O$_{4}$PTa (Amm2)
functional: DFT-PBEsol
ΔE$_{f}$: -2.24 eV/atom

Nb$_{2}$O$_{8}$SnSr (C2/m)
functional: DFT-PBEsol
remark: doubtful
direction-averaged hole mass m$_{h}$ (harmonic mean): 1.690 mₑ

C$_{5}$V$_{2}$W$_{3}$ (P$\bar{6}$m2)
functional: r2SCAN-L
ΔE$_{f}$: -0.20 eV/atom

LiAlS$_{2}$ (lithium aluminum disulfide) (R$\bar{3}$m)
functional: r2SCAN+D4
remark: without LO-TO splitting
highest optical phonon frequency at Γ: 620 1/cm